[r2SCAN+SOC] φ-AgIn2 in I4/mcm, #140, Ir atom occupying an In lattice site, 1 in 16 (remark: doubtful: it includes the strain energy of another functional's geometry): substitution energy = 0.62 eV
[HSE06] Y4SnBi2 in I-42d, Al substituting for Sn, 1 in 4: substitution energy = 1.07 eV